Simulation summary

We ran AM05 on zinc-blende FeN (F-43m) and found that its density of electronic states g(E) within roughly 0.2 eV on either side of the Fermi level is 0.678 states/eV per atom and its mean magnitude of the group velocity on the Fermi surface is 3.580 10⁵ m/s.
We ran DFT-LDA on HfSe₄Sn (P2/m, no. 10) (cell parameters taken from HfPtSe₄) and found that its density of electronic states g(E) within roughly 0.2 eV on either side of the Fermi level is 0.151 states/eV per atom.
We ran rev-vdW-DF2 on BiMo₂O₆Tl (Pmm2, no. 25) ((100) plane strained biaxially by -3%) and found that its density of electronic states g(E) within roughly 0.2 eV on either side of the Fermi level is 0.342 states/eV per atom and its mean biaxial stress (tension positive) is -12.51 GPa.
We ran r2SCAN+rVV10 on MoN₂Ta (P6̄m2, no. 187) and found that its density of electronic states g(E) within roughly 0.2 eV on either side of the Fermi level is 0.392 states/eV per atom.